First-principles data

We ran r2SCAN on Al substituting for Si at the coincidence interface of tetragonal MoSi2(110) with β-Si3N4(0001) (lowest-energy site, one solute atom per 0.53 nm², 3:1 surface unit cell match, twist angle 29.9°, Si3N4 strain 3.1% and 2.8%) (remark: an idealized interface, with no sites tried inside the Si3N4) and found that its shortest Al-N distance from the solute is 1.96 Å, its shortest Al-Si distance from the solute is 2.50 Å, its shortest Al-Mo distance from the solute is 2.63 Å, its Bader charge of the Al solute is 2.04 e and its Voronoi volume of the Al solute is 13.2 Å³.